DFT results

We ran DFT-HSE06 on W on Hf's site next to a vacancy of O in HfZrO4 (Pc) (an ordered alloy, in its lowest form at each charge) (remark: the spin is unsure; the supercell may bias an open shell's anisotropy; its two charges lie on unlike sites or axes; not checked against measurements) and found that its transition level above the valence band top at a hydrostatic volume change of -1.5% (+3/+2) is 3.149 eV, its transition level above the valence band top at a hydrostatic volume change of +1.5% (+3/+2) is 3.299 eV, its transition level above the valence band top at -2% biaxial strain in the (001) plane (+3/+2) is 3.079 eV, its transition level above the valence band top at -1% strain under uniaxial stress along [100] (+3/+2) is 3.195 eV and its transition level above the valence band top at +1% strain under uniaxial stress along [100] (+3/+2) is 3.258 eV.

We ran DFT-r2SCAN on solute Sn at the Mo(110)/bcc-Ta(110) CSL heterointerface (solute on the most open Mo site, 0.63 nm² per solute atom, 9:8 surface-cell match, 19.5° rotation, Ta strain 1.1% and 1.1%) (remark: not checked against measurements; an idealized interface, with no sites tried inside the Ta; an atom of the conductor has entered the other material) and found that its segregation energy from a substitutional site in bulk Mo (negative if bound) is 0.00 eV.